[DFT-PBEsol] ReTc3 (Pm-3n), (211) surface: electron work function = 4.73 eV
[DFT-r2SCAN] TaRhCu (010) (Cmcm): electron work function = 4.87 eV
[DFT-r2SCAN] Mn2Co3 (0001) (R-3m): electron work function = 3.71 eV
[DFT-r2SCAN] KIn3 (I-4m2), (100) surface: electron work function = 3.43 eV
[DFT-r2SCAN] Co2Rh (102) (Pnma): electron work function = 4.78 eV
[DFT-r2SCAN] ThWN3 (121) (Pnma): electron work function = 3.58 eV
[r2SCAN+U] LuCuO3 (10-10) (P6122): electron work function = 6.11 eV
[DFT-PBEsol] V4AlC4 (001) (I4/m): electron work function = 4.26 eV
[DFT-r2SCAN] Mn3B4 (121) (Immm): electron work function = 4.81 eV
[DFT-r2SCAN] Zr4Ru (I4/m), (310) surface: electron work function = 4.19 eV
[DFT-r2SCAN] CaLuCo2C2 (001) (P-4m2): electron work function = 2.49 eV
[r2SCAN+rVV10] Sc4MnCo6Si (10-10) (P-3m1): electron work function = 3.56 eV
[DFT-r2SCAN] Nd2Fe3CoSi4 (010) (C222): electron work function = 2.11 eV
[DFT-r2SCAN] LiMnC (Pbcm), (100) surface: electron work function = 1.67 eV
[DFT-r2SCAN] cubic Laves phase YCo2 (100): electron work function = 3.09 eV
[DFT-r2SCAN] Y2CrNiSi4 (011) (Pmmn): electron work function = 3.44 eV
[DFT-r2SCAN] VCoAl2 (P4/mmm), (102) surface: electron work function = 4.74 eV
[DFT-r2SCAN] MnFeAl (P63/mmc), (10-12) surface: electron work function = 4.28 eV
[DFT-r2SCAN] ZrMo3B2C2 (110) (Amm2): electron work function = 4.08 eV
[DFT-PBEsol] Cr4Tc2NiAl2B6 (101) (Cmmm), no spin: electron work function = 4.96 eV
[DFT-r2SCAN] Tc2As3 (01-1) (P-1): electron work function = 4.98 eV
[DFT-r2SCAN] Cu2V6O15 (401) (C2/m): electron work function = 5.14 eV
[r2SCAN+rVV10] TaMnFe3Ge (11-20) (P63mc): electron work function = 4.11 eV
[DFT-r2SCAN] Mn2TiSi (118) (I4/mmm): electron work function = 4.36 eV